Calculated properties

Task: estimate the PBEsol on HSE06 geometries result for yttrium in an interstitial position (Y_i) in Si (charge +1, spin 1, about C3v symmetry, nucleus: Si with 4 Si at 2.31 to 2.55 Å and 1 Y at 2.57 Å, 2.57 Å from the atom with the most spin, mean of 3 alike) (remark: the ground state is unsure; the isotropic part lacks core polarization).
Answer: ²⁹Si a_iso -35.8 MHz and axial spin-dipolar term b of the ²⁹Si A-tensor (A∥ = a_iso + 2b) -0.73 MHz

Task: estimate the DD-PBE0 on HSE06 geometries result for a substitutional carbon impurity at the nitrogen site next to a substitutional carbon impurity at the nitrogen site (C_N–C_N) in sinoite (Si2N2O) (charge +1, spin 1/2, about C1 symmetry, nucleus: Si with 1 O at 1.59 Å, 1 N at 1.70 Å and 2 C at 1.82 to 1.84 Å, 1.82 Å from the atom with the most spin) (remark: this charge is never the stable one; the isotropic part lacks core polarization).
Answer: ²⁹Si a_iso 14.6 MHz and axial spin-dipolar term b of the ²⁹Si A-tensor (A∥ = a_iso + 2b) -1.53 MHz

Q: What does DD-PBE0 on HSE06 geometries give for a substitutional carbon impurity at the nitrogen site next to a nitrogen vacancy (C_N–V_N) in beta-Si3N4 (charge -1, spin 1/2, on the N site with 3 Si at a mean 1.73 Å and the N site with 3 Si at a mean 1.74 Å, about Cs symmetry, nucleus: Si with 3 N at 1.75 to 1.77 Å, with the most spin) (remark: the isotropic part lacks core polarization)?
A: The ²⁹Si a_iso is -866 MHz and the axial spin-dipolar term b of the ²⁹Si A-tensor (A∥ = a_iso + 2b) is -47.3 MHz.

Q: What does hybrid DFT (HSE06) give for F on C's site next to a vacancy of Si in 4H-SiC in P63mc (4H polytype, charge -2, spin 1/2, on the hexagonal site of Si and the quasi-cubic site of C, about C1 symmetry, nucleus: Si with 4 C at 1.83 to 1.91 Å, 1.83 Å from the atom with the most spin) (remark: the isotropic part lacks core polarization)?
A: The ²⁹Si a_iso is 31.5 MHz and the axial spin-dipolar term b of the ²⁹Si A-tensor (A∥ = a_iso + 2b) is 0.77 MHz.

Task: estimate the PBEsol on HSE06 geometries result for a substitutional nitrogen impurity at the oxygen site next to copper in an interstitial position (N_O–Cu_i) in α-quartz SiO2 (charge +2, spin 1, about C1 symmetry, nucleus: Si with 3 O at 1.57 to 1.64 Å and 1 N at 1.77 Å, 1.77 Å from the atom with the most spin, mean of 2 alike) (remark: the isotropic part lacks core polarization).
Answer: ²⁹Si a_iso 13.5 MHz and axial spin-dipolar term b of the ²⁹Si A-tensor (A∥ = a_iso + 2b) -0.53 MHz

Task: estimate the hybrid DFT (HSE06) result for a substitutional silicon impurity at the aluminum site next to an aluminum vacancy (Si_Al–V_Al) in alpha-Al2O3 in R-3c, no. 167 (charge -1, spin 1/2, about C1 symmetry, nucleus: Si with 6 O at 1.75 to 1.88 Å, part of the defect, 5.48 Å from the atom with the most spin) (remark: the isotropic part lacks core polarization).
Answer: ²⁹Si a_iso 0.20 MHz and axial spin-dipolar term b of the ²⁹Si A-tensor (A∥ = a_iso + 2b) -0.10 MHz

Task: estimate the r2SCAN on HSE06 geometries result for a substitutional boron impurity at the silicon site next to a silicon vacancy (B_Si–V_Si) in zinc-blende Si0.5Ge0.5 (an ordered alloy, charge -1, spin 1, about Cs symmetry, nucleus: Si with 4 Ge at 2.40 to 2.42 Å, 4.44 Å from the atom with the most spin, mean of 2 alike) (remark: the isotropic part lacks core polarization).
Answer: ²⁹Si a_iso -15.0 MHz and axial spin-dipolar term b of the ²⁹Si A-tensor (A∥ = a_iso + 2b) -2.96 MHz